First-principles data

transition-state theory on r2SCAN+rVV10 predicts that the reaction O-[C5H10F3Si]* + HfCl4 → O-HfCl3* + [C5H10F3Si]Cl at a full inhibitor layer of (dimethylamino)dimethyl(3,3,3-trifluoropropyl)silane (bound by SiMe2(C2H4CF3)(NMe2) + H* → SiC5H10F3* + C2H7N; 2.1 per nm²) on a-SiO2 (4.1 OH/nm²) (1.45 nm² supercell, gas pressure 10 Pa) (remark: not checked against measurements; one patch of a glass that a learned potential made; the slab has a lower form; with estimated vibrations) has a log10 of the prefactor of the reaction from the adsorbed state in s⁻¹ (250 °C) of 13.1 and a log10 of the rate constant of the reaction from the adsorbed state in s⁻¹ (250 °C) of -6.2.